First-principles data

* MgB₇ [C2/m], Pb at the B position (PbB) (site 2 of 5), 1 in 56: DFT-r2SCAN substitution energy 7.19 eV